Calculated properties

- c-In2O3, vacancy–vacancy defect pair (Vac_{O}–Vac_{In}), charge 0, spin 1/2, on the In site with 6 O at a mean 2.19 Å, about C1 symmetry, nucleus: In with 6 O at 2.09 to 2.22 Å, 2.17 Å from the atom with the most spin: DFT-HSE06 (remark: this charge is never the stable one; the isotropic part lacks core polarization) Fermi contact hyperfine parameter a of ¹¹⁵In -105 MHz, axial component of the ¹¹⁵In hyperfine tensor, (A∥ − a_iso)/2 -2.97 MHz